{"compound": "orthorhombic VCoO4", "space_group": "Cmcm, No. 63", "method": "r²SCAN+rVV10", "magnetic moment [μB per atom]": 0.00}